Simulation summary

crystal  space group  case  functional  remark  result
orthorhombic GaIr3La4  Pmm2  Co_Ir (site 2 of 3), 1 in 12  r2SCAN meta-GGA  -  substitution energy 1.96 eV
hexagonal Mn2Te3  P6_3/mcm  -  MACE-MPA-0 (machine-learned potential)  -  volume 24.8 Å³ per atom
hexagonal Mn3Sn  P6_3/mmc  -  BLYP  -  net magnetic moment 1.23 μB per atom
CsKS  P4/nmm  neutral Cs vacancy, 24-atom cell  RS-DDH  doubtful: the run may have ended in a false, metastable or unconverged electronic or spin state  calculated gap between filled and empty levels 0.000 eV